DFT results

MgIn3Bi2 (space group I4_1/amd, tetragonal) by r2SCAN+rVV10 => reflectance at 450 nm 71 %, reflectance at 550 nm 69 %, reflectance at 633 nm 70 %, reflectance at 650 nm 71 %
YNi3 (space group R-3m, rhombohedral) by r2SCAN => reflectance at 450 nm 58 %, reflectance at 550 nm 62 %, reflectance at 633 nm 62 %, reflectance at 650 nm 63 %
MgNiSn (space group Pnma, orthorhombic) by r2SCAN => reflectance at 450 nm 42 %, reflectance at 550 nm 41 %, reflectance at 633 nm 49 %, reflectance at 650 nm 51 %
Ba2CaPt4Ga3 (space group P-4m2) by r2SCAN => reflectance at 450 nm 37 %, reflectance at 550 nm 49 %, reflectance at 633 nm 54 %, reflectance at 650 nm 54 %
Ir2ZrSn (space group P6_3/mmc, hexagonal) by r2SCAN => reflectance at 450 nm 48 %, reflectance at 550 nm 50 %, reflectance at 633 nm 45 %, reflectance at 650 nm 44 %
Ba2Au5Ge (space group Imm2, orthorhombic) by r2SCAN => reflectance at 450 nm 45 %, reflectance at 550 nm 47 %, reflectance at 633 nm 48 %, reflectance at 650 nm 48 %
Ti3Rh (space group Pm-3n, cubic) by r2SCAN => reflectance at 450 nm 49 %, reflectance at 550 nm 64 %, reflectance at 633 nm 69 %, reflectance at 650 nm 69 %
La2Pt4Ge3As (space group P-4m2) by r2SCAN => reflectance at 450 nm 41 %, reflectance at 550 nm 49 %, reflectance at 633 nm 49 %, reflectance at 650 nm 50 %
Pd3Cu2Au2 (space group C2/m, monoclinic) by r2SCAN => reflectance at 450 nm 55 %, reflectance at 550 nm 59 %, reflectance at 633 nm 63 %, reflectance at 650 nm 64 %
UMn2 (space group Fd-3m, cubic) by r2SCAN => reflectance at 450 nm 58 %, reflectance at 550 nm 60 %, reflectance at 633 nm 64 %, reflectance at 650 nm 66 %
SrLaAg2 (space group Amm2, orthorhombic) by r2SCAN => reflectance at 450 nm 46 %, reflectance at 550 nm 49 %, reflectance at 633 nm 51 %, reflectance at 650 nm 54 %
Ti5Nb5P6 (space group Amm2, orthorhombic) by r2SCAN => reflectance at 450 nm 54 %, reflectance at 550 nm 55 %, reflectance at 633 nm 58 %, reflectance at 650 nm 59 %
Y6As3TeS2 (space group C2/m) by r2SCAN => reflectance at 450 nm 27 %, reflectance at 550 nm 20 %, reflectance at 633 nm 11 %, reflectance at 650 nm 9 %
Ba4O3 (space group R-3m) by r2SCAN+rVV10 => reflectance at 450 nm 12 %, reflectance at 550 nm 7 %, reflectance at 633 nm 18 %, reflectance at 650 nm 22 %
Ti2Ru3Ga (space group P4/mmm, tetragonal) by r2SCAN => reflectance at 450 nm 59 %, reflectance at 550 nm 56 %, reflectance at 633 nm 53 %, reflectance at 650 nm 53 %
Mg4Ir2SnSi (space group P-6m2, hexagonal) by r2SCAN => reflectance at 450 nm 44 %, reflectance at 550 nm 50 %, reflectance at 633 nm 51 %, reflectance at 650 nm 50 %
La2PtCu4Ga3 (space group P-4m2) by r2SCAN => reflectance at 450 nm 51 %, reflectance at 550 nm 57 %, reflectance at 633 nm 62 %, reflectance at 650 nm 62 %
Sc6Pd5 (space group Cmmm, orthorhombic) by r2SCAN => reflectance at 450 nm 23 %, reflectance at 550 nm 48 %, reflectance at 633 nm 58 %, reflectance at 650 nm 61 %
CaLaCuZn (space group F-43m, cubic) by r2SCAN => reflectance at 450 nm 51 %, reflectance at 550 nm 53 %, reflectance at 633 nm 51 %, reflectance at 650 nm 51 %
BaCuAl2 (space group Cmcm, orthorhombic) by r2SCAN => reflectance at 450 nm 47 %, reflectance at 550 nm 46 %, reflectance at 633 nm 50 %, reflectance at 650 nm 49 %
WRu3 (space group Pmmn, orthorhombic) by r2SCAN => reflectance at 450 nm 63 %, reflectance at 550 nm 62 %, reflectance at 633 nm 63 %, reflectance at 650 nm 64 %
Ti2Ni3Zn2 (space group R-3m) by r2SCAN => reflectance at 450 nm 48 %, reflectance at 550 nm 47 %, reflectance at 633 nm 50 %, reflectance at 650 nm 52 %
CaScMgIn (space group F-43m, cubic) by r2SCAN => reflectance at 450 nm 48 %, reflectance at 550 nm 47 %, reflectance at 633 nm 53 %, reflectance at 650 nm 55 %
BaNiIn4 (space group Pmma, orthorhombic) by r2SCAN => reflectance at 450 nm 58 %, reflectance at 550 nm 60 %, reflectance at 633 nm 62 %, reflectance at 650 nm 62 %
SrAu2Zn2 (space group I4/mmm) by r2SCAN => reflectance at 450 nm 73 %, reflectance at 550 nm 69 %, reflectance at 633 nm 73 %, reflectance at 650 nm 73 %
SmCuSn (space group P63mc) by r2SCAN => reflectance at 450 nm 46 %, reflectance at 550 nm 54 %, reflectance at 633 nm 58 %, reflectance at 650 nm 58 %
Ag3O (space group P2_1/m, monoclinic) by r2SCAN => reflectance at 450 nm 34 %, reflectance at 550 nm 34 %, reflectance at 633 nm 34 %, reflectance at 650 nm 35 %
LaHfTaIr2 (space group I-4m2, tetragonal) by r2SCAN => reflectance at 450 nm 44 %, reflectance at 550 nm 50 %, reflectance at 633 nm 52 %, reflectance at 650 nm 51 %
LaRu2B6 (space group Immm, orthorhombic) by r2SCAN => reflectance at 450 nm 41 %, reflectance at 550 nm 52 %, reflectance at 633 nm 54 %, reflectance at 650 nm 54 %
In3GaTe4 (space group I-42m, tetragonal) by r2SCAN+rVV10 => reflectance at 450 nm 52 %, reflectance at 550 nm 46 %, reflectance at 633 nm 43 %, reflectance at 650 nm 42 %
TiAs2-type hafnium diantimonide by r2SCAN => reflectance at 450 nm 51 %, reflectance at 550 nm 51 %, reflectance at 633 nm 53 %, reflectance at 650 nm 53 %
CsRb2Te2 (space group Cmcm, orthorhombic) by r2SCAN+rVV10 => reflectance at 450 nm 19 %, reflectance at 550 nm 14 %, reflectance at 633 nm 12 %, reflectance at 650 nm 11 %